Calculated properties

GGA-PBEsol predicts that the band of the Si-O stretch of OH bonded to Si (mixed with the motion of the slab's own bonds; bend of OH bonded to Si; one mode per cell) at the reacting site after the step H2O(g) → OH* + H* (at the two atoms of one dimer (bare Si and bare Si)) on (2×1) reconstruction of clean Si(001) (2.4 nm² per periodic cell) (remark: the product may have lower forms) has an average length of the stretching bonds of 1.667 angstrom.
r²SCAN+rVV10 predicts that the band of the Si-O stretch of O bonded to C and Si (mixed with the symmetric Si-O stretch of O bonded to two Si; O-C stretch of CH3 bonded to O; 2 modes per cell) at the reacting site after the step O-H* + Si(nPr)(OMe)3 → O-Si(OMe)3* + C3H8 on amorphous SiO2 with 4.1 OH per nm² (1.5 nm² cell) (remark: one small patch, and a learned potential made the glass; the product may have lower forms) has an average length of the stretching bonds of 1.628 angstrom, a bond-projected interatomic force constant in Cartesian coordinates of 25.5 eV/Å² and a fraction of the band's vibrational character from the assigned motion of 40 %.
r²SCAN+rVV10 predicts that the band of the symmetric Sn-C stretch of CH3 bonded to Sn (one mode per cell) at the reacting site before the step O-SnMe3* + H2O → O-SnMe2(OH)* + CH4 (earlier: SnMe4 binds at O-H and loses Me as CH4) on InGaZnO4 (amorphous, surface OH: 6.9 nm⁻²) (1.2 nm² per periodic cell) (remark: one small patch, and a learned potential made the glass) has an average length of the stretching bonds of 2.143 angstrom and a bond-projected interatomic force constant in Cartesian coordinates of 10.8 eV/Å².
rev-vdW-DF2 gives the band of the antisymmetric Mo-C stretch of C bonded to Co, three Mo and O (the higher in wavenumber of 2 such; one mode per cell) at the reacting site after the step CoCp(CO)2 → Co(C5H5)(CO)* + CO* on pristine Mo(110) (1.1 nm² per periodic cell) (remark: the product may have lower forms) an average length of the stretching bonds of 2.129 angstrom.